{"compound": "α-cristobalite SiO2(101) surface with 4.9 single silanol groups per nm²", "system": "band of the torsion of OH bonded to Si (mixed with the bend of OH bonded to Hf; one mode per cell) at the reacting site after the step O-Hf(C5H5)(OH)2* + H2O → O-Hf(OH)3* + CpH (earlier: HfCp(NMe2)3 binds at O-H and loses NMe2 as HNMe2, then H2O replaces the grafted group's NMe2 with OH, releasing HNMe2 (twice)), 1.6 nm² cell", "method": "r²SCAN+rVV10", "remark": "such values missed their lab check in r2SCAN+rVV10; the product may have lower forms", "harmonic frequency [cm-1]": 923, "harmonic band position after H → D exchange [cm-1]": 676}